At the r2SCAN+D3(BJ) level, H2Hg2O3 in #164 (constrained to the H2Cd2O3 lattice) shows a density of states within about 0.2 eV of the Fermi energy of 0.204 states/eV per atom.
At the GGA-PBEsol level, YAu2Si2 in #139 (+4.5% [110]/[001] shear strain) shows a lowest optical-branch frequency at the BZ center (negative for an imaginary mode) of 52.68 cm^-1.
At the GGA-PBEsol level, NaYBi2O6 in #146 (remark: doubtful) shows an average ε∞ of 7.087 and an isotropically averaged refractive index n(λ → ∞) of 2.662.
At the optPBE-vdW level, RuIn3 in #136 (biaxially strained by +1% in the (110) plane) shows an elastic strain energy of 2.067 meV per atom and a ⟨σ∥⟩ (tension positive) of 1.453 GPa.
At the HSE level, Al3PAs2 in #156 shows a computed minimum direct energy gap of 3.052 eV.
At the SCAN level, TiVMoCu in #216 shows a V/N of 14 Å^3/atom.
According to GGA-PBEsol, LiTaPtZn in #216 has a formation energy per atom of -0.4 eV per atom.
At the GGA-PBEsol level, Sr2Ir3Ge in #166 shows a calculated density of 12.25 g/cm^3, a mean NN distance of 2.775 Å, an a-axis length of 5.569 Å, a c lattice constant of 12.48 Å and an average distance from the Ir site to its 12 nearest neighbors of 2.940 Å.